Calculated properties

With HSE06 on r2SCAN+rVV10 geometries, we obtain for a free-standing (112) film of 8 cation layers cut from tetragonal (P42/nmc) HfO2 (indexed on a 3.6 × 3.6 × 5.2 Å cell, bare) (remark: not checked against measurements; it may have no barrier to the lower form; only metastable) a surface energy per unit area (mean of both faces) of 1.69 J m-2, a ΔE_tot w.r.t. the bulk P21/c phase of 633.4 meV per cation and a magnitude of the vacuum-level step across the film of 0.03 eV.
Calculations on a freestanding (011)-oriented monoclinic ZrO₂ (P21/c) thin film with a thickness of 8 cation layers (1 × (2 N replacing 3 O) per surface in a 38 Å² cell) with LDA on r2SCAN+rVV10 geometries (remark: not checked against measurements) yield a surface energy per unit area (mean of both faces, relative to the crystal and free NH3 and H2O at 0 K) of 3.78 J m-2, a formation energy relative to bulk monoclinic P21/c and gas-phase NH₃ and H₂O at 0 K of 1119.6 meV per cation, an energy of the substituted film plus released H₂O minus that of the bare film plus consumed NH₃, per 3 O replaced by 2 N of 4.957 eV and a magnitude of the vacuum-level step across the film of 0.00 eV.
Calculations on a freestanding (100)-oriented tetragonal Hf₀.₅Zr₀.₅O₂ (P42/nmc) thin film with a thickness of 8 cation layers (hkl relative to a 3.6 Å × 3.6 Å × 5.2 Å cell, alternating Hf and Zr cation planes, each surface covered with 3 H₂O per 37 Å² cell) with r2SCAN+rVV10 (remark: this method missed its lab check; it may have no barrier to the lower form; only metastable) yield a surface energy per unit area (mean of both faces, relative to the crystal and free H2O at 0 K) of -0.16 J m-2.